First-principles data

1. solid Fe2(C4H14NSi2)4 (C4H14NSi2 has SMILES C[SiH](C)[N-][SiH](C)C), molecular crystal, space group P-1, 1 formula unit per primitive cell: rev-vdW-DF2 (remark: the crystal's bond lengths may be wrong, to judge by measurements) mean r(Fe–N) 1.946 Å, mean bridged Fe-Fe distance 2.476 Å, closest intermolecular Si···Si contact 4.12 Å, closest intermolecular H···H contact 2.26 Å, nearest Si–H distance between neighboring molecules 3.28 Å